First-principles data

crystal, symmetry, case, theory, remark, result
alpha-Al2O3, R-3c, "C on Al's site next to a vacancy of Al, in its lowest form at each charge", HSE06, the supercell may bias an open shell's anisotropy; not checked against measurements, "change in formation energy at a hydrostatic volume change of -1.5% (charge -1, Fermi level at the valence band top) 123 meV; change in formation energy at a hydrostatic volume change of +1.5% (charge -1, Fermi level at the valence band top) -150 meV; change in formation energy at -2% biaxial strain in the (001) plane (charge -1, Fermi level at the valence band top) -227 meV; change in formation energy at +2% biaxial strain in the (001) plane (charge -1, Fermi level at the valence band top) -206 meV; change in formation energy at -1% strain under uniaxial stress along [100] in the most favourable orientation (charge -1, Fermi level at the valence band top) -60 meV; change in formation energy at +1% strain under uniaxial stress along [100] in the most favourable orientation (charge -1, Fermi level at the valence band top) -53 meV"
tetragonal rutile SnO2, -, "Tc dopant on a Sn site (Tc_{Sn}), lowest-energy structure taken separately for each charge", HSE06, the supercell may bias an open shell's anisotropy; not checked against measurements, change in formation energy at a hydrostatic volume change of -1.5% (charge 0) -56 meV; change in formation energy at a hydrostatic volume change of +1.5% (charge 0) 55 meV; change in formation energy at -2% biaxial strain in the (001) plane (charge 0) -94 meV; change in formation energy at +2% biaxial strain in the (001) plane (charge 0) 90 meV; change in formation energy at -1% strain under uniaxial stress along [100] (charge 0) -10 meV; change in formation energy at +1% strain under uniaxial stress along [100] (charge 0) 9 meV
monoclinic HfO2, -, "Ca-N pair (Ca_{Hf}–N_{O}), lowest-energy structure taken separately for each charge", HSE06, the supercell may bias an open shell's anisotropy; not checked against measurements, change in formation energy at a hydrostatic volume change of -1.5% (charge 0) 131 meV; change in formation energy at a hydrostatic volume change of +1.5% (charge 0) -121 meV; change in formation energy at -2% biaxial strain in the (001) plane (charge 0) 326 meV; change in formation energy at +2% biaxial strain in the (001) plane (charge 0) -354 meV; change in formation energy at -1% strain under uniaxial stress along [100] (charge 0) 52 meV; change in formation energy at +1% strain under uniaxial stress along [100] (charge 0) -52 meV
Ge, -, "As-S pair (As_{Ge}–S_{Ge}), lowest-energy structure taken separately for each charge", HSE06, -, "change in formation energy at a hydrostatic volume change of -1.5% (charge +1, Fermi level at the valence band top) 27 meV; change in formation energy at a hydrostatic volume change of +1.5% (charge +1, Fermi level at the valence band top) -30 meV; change in formation energy at -2% biaxial strain in the (001) plane in the most favourable orientation (charge +1, Fermi level at the valence band top) 120 meV; change in formation energy at +2% biaxial strain in the (001) plane in the most favourable orientation (charge +1, Fermi level at the valence band top) 102 meV; change in formation energy at -1% strain under uniaxial stress along [110] in the most favourable orientation (charge +1, Fermi level at the valence band top) 26 meV; change in formation energy at +1% strain under uniaxial stress along [110] in the most favourable orientation (charge +1, Fermi level at the valence band top) -24 meV"
diamond cubic Si, Fd-3m, "Te on Si's site next to a vacancy of Si, in its lowest form at each charge", HSE06, -, "change in formation energy at a hydrostatic volume change of -1.5% (charge +1, Fermi level at the valence band top) -59 meV; change in formation energy at a hydrostatic volume change of +1.5% (charge +1, Fermi level at the valence band top) 36 meV; change in formation energy at -2% biaxial strain in the (001) plane in the most favourable orientation (charge +1, Fermi level at the valence band top) -308 meV; change in formation energy at +2% biaxial strain in the (001) plane in the most favourable orientation (charge +1, Fermi level at the valence band top) 73 meV; change in formation energy at -1% strain under uniaxial stress along [110] in the most favourable orientation (charge +1, Fermi level at the valence band top) -108 meV; change in formation energy at +1% strain under uniaxial stress along [110] in the most favourable orientation (charge +1, Fermi level at the valence band top) 6 meV"
GaN, -, "B-Fe pair (B_{Ga}–Fe_{Ga}), lowest-energy structure taken separately for each charge", HSE06, not checked against measurements, change in formation energy at a hydrostatic volume change of -1.5% (charge 0) -239 meV; change in formation energy at a hydrostatic volume change of +1.5% (charge 0) 229 meV; change in formation energy at -2% biaxial strain in the (001) plane (charge 0) -493 meV; change in formation energy at +2% biaxial strain in the (001) plane (charge 0) 427 meV; change in formation energy at -1% strain under uniaxial stress along [100] in the most favourable orientation (charge 0) -85 meV; change in formation energy at +1% strain under uniaxial stress along [100] in the most favourable orientation (charge 0) 67 meV
zinc-blende ZnS, -, "vanadium dopant on a Zn site, lowest-energy structure taken separately for each charge", HSE06, not checked against measurements, change in formation energy at a hydrostatic volume change of -1.5% (charge 0) 35 meV; change in formation energy at a hydrostatic volume change of +1.5% (charge 0) -35 meV; change in formation energy at -2% biaxial strain in the (001) plane in the most favourable orientation (charge 0) 15 meV; change in formation energy at +2% biaxial strain in the (001) plane in the most favourable orientation (charge 0) -75 meV; change in formation energy at -1% strain under uniaxial stress along [110] in the most favourable orientation (charge 0) 0 meV; change in formation energy at +1% strain under uniaxial stress along [110] in the most favourable orientation (charge 0) -31 meV
AlN, -, "Be-Si pair (Be_{Al}–Si_{Al}), lowest-energy structure taken separately for each charge", HSE06, not checked against measurements, "change in formation energy at a hydrostatic volume change of -1.5% (charge +1, Fermi level at the valence band top) -102 meV; change in formation energy at a hydrostatic volume change of +1.5% (charge +1, Fermi level at the valence band top) 94 meV; change in formation energy at -2% biaxial strain in the (001) plane (charge +1, Fermi level at the valence band top) -476 meV; change in formation energy at +2% biaxial strain in the (001) plane (charge +1, Fermi level at the valence band top) 459 meV; change in formation energy at -1% strain under uniaxial stress along [100] in the most favourable orientation (charge +1, Fermi level at the valence band top) -88 meV; change in formation energy at +1% strain under uniaxial stress along [100] in the most favourable orientation (charge +1, Fermi level at the valence band top) 85 meV"
4H-SiC, -, "Al-Sc pair (Al_{Si}–Sc_{Si}), lowest-energy structure taken separately for each charge", HSE06, the spin is unsure; not checked against measurements, change in formation energy at a hydrostatic volume change of -1.5% (charge 0) 269 meV; change in formation energy at a hydrostatic volume change of +1.5% (charge 0) -265 meV; change in formation energy at -2% biaxial strain in the (001) plane (charge 0) 756 meV; change in formation energy at +2% biaxial strain in the (001) plane (charge 0) -799 meV; change in formation energy at -1% strain under uniaxial stress along [100] in the most favourable orientation (charge 0) 141 meV; change in formation energy at +1% strain under uniaxial stress along [100] in the most favourable orientation (charge 0) -165 meV
α-quartz SiO2, -, "Hf-Cu pair (Hf_{Si}–Cu_{i}), lowest-energy structure taken separately for each charge", HSE06, the supercell may bias an open shell's anisotropy; not checked against measurements, "change in formation energy at a hydrostatic volume change of -1.5% (charge +2, Fermi level at the valence band top) 46 meV; change in formation energy at a hydrostatic volume change of +1.5% (charge +2, Fermi level at the valence band top) -32 meV; change in formation energy at -2% biaxial strain in the (001) plane (charge +2, Fermi level at the valence band top) 186 meV; change in formation energy at +2% biaxial strain in the (001) plane (charge +2, Fermi level at the valence band top) -102 meV; change in formation energy at -1% strain under uniaxial stress along [100] in the most favourable orientation (charge +2, Fermi level at the valence band top) -24 meV; change in formation energy at +1% strain under uniaxial stress along [100] in the most favourable orientation (charge +2, Fermi level at the valence band top) -85 meV"
HfZrO4, Pc, "La-Y pair (La_{Zr}–Y_{Zr}), ordered phase of the alloy, minimum-energy defect configuration at each q", HSE06, not checked against measurements, change in formation energy at a hydrostatic volume change of -1.5% (charge 0) 401 meV; change in formation energy at a hydrostatic volume change of +1.5% (charge 0) -390 meV; change in formation energy at -2% biaxial strain in the (001) plane (charge 0) 647 meV; change in formation energy at +2% biaxial strain in the (001) plane (charge 0) -607 meV; change in formation energy at -1% strain under uniaxial stress along [100] (charge 0) 14 meV; change in formation energy at +1% strain under uniaxial stress along [100] (charge 0) -12 meV
C, Fd-3m, "B on C's site next to O on C's site, in its lowest form at each charge", HSE06, -, "change in formation energy at a hydrostatic volume change of -1.5% (charge +1, Fermi level at the valence band top) 120 meV; change in formation energy at a hydrostatic volume change of +1.5% (charge +1, Fermi level at the valence band top) -121 meV; change in formation energy at -2% biaxial strain in the (001) plane in the most favourable orientation (charge +1, Fermi level at the valence band top) 407 meV; change in formation energy at +2% biaxial strain in the (001) plane in the most favourable orientation (charge +1, Fermi level at the valence band top) -49 meV; change in formation energy at -1% strain under uniaxial stress along [110] in the most favourable orientation (charge +1, Fermi level at the valence band top) 109 meV; change in formation energy at +1% strain under uniaxial stress along [110] in the most favourable orientation (charge +1, Fermi level at the valence band top) -20 meV"
monoclinic ZrO2, P21/c, "La on Zr's site next to Si on Zr's site, in its lowest form at each charge", HSE06, not checked against measurements, "change in formation energy at a hydrostatic volume change of -1.5% (charge -1, Fermi level at the valence band top) 224 meV; change in formation energy at a hydrostatic volume change of +1.5% (charge -1, Fermi level at the valence band top) -215 meV; change in formation energy at -2% biaxial strain in the (001) plane (charge -1, Fermi level at the valence band top) 290 meV; change in formation energy at +2% biaxial strain in the (001) plane (charge -1, Fermi level at the valence band top) -374 meV; change in formation energy at -1% strain under uniaxial stress along [100] (charge -1, Fermi level at the valence band top) 152 meV; change in formation energy at +1% strain under uniaxial stress along [100] (charge -1, Fermi level at the valence band top) -160 meV"
ZnO, -, "Cu-Ga pair (Cu_{Zn}–Ga_{Zn}), lowest-energy structure taken separately for each charge", HSE06, not checked against measurements, change in formation energy at a hydrostatic volume change of -1.5% (charge 0) 14 meV; change in formation energy at a hydrostatic volume change of +1.5% (charge 0) -19 meV; change in formation energy at -2% biaxial strain in the (001) plane (charge 0) -12 meV; change in formation energy at +2% biaxial strain in the (001) plane (charge 0) -28 meV; change in formation energy at -1% strain under uniaxial stress along [100] in the most favourable orientation (charge 0) -4 meV; change in formation energy at +1% strain under uniaxial stress along [100] in the most favourable orientation (charge 0) -9 meV
zinc-blende GaSb, F-43m, "Cu on Ga's site, in its lowest form at each charge", HSE06, not checked against measurements, "change in formation energy at a hydrostatic volume change of -1.5% (charge -2, Fermi level at the valence band top) -38 meV; change in formation energy at a hydrostatic volume change of +1.5% (charge -2, Fermi level at the valence band top) 33 meV; change in formation energy at -2% biaxial strain in the (001) plane in the most favourable orientation (charge -2, Fermi level at the valence band top) -229 meV; change in formation energy at +2% biaxial strain in the (001) plane in the most favourable orientation (charge -2, Fermi level at the valence band top) -240 meV; change in formation energy at -1% strain under uniaxial stress along [110] in the most favourable orientation (charge -2, Fermi level at the valence band top) -136 meV; change in formation energy at +1% strain under uniaxial stress along [110] in the most favourable orientation (charge -2, Fermi level at the valence band top) -56 meV"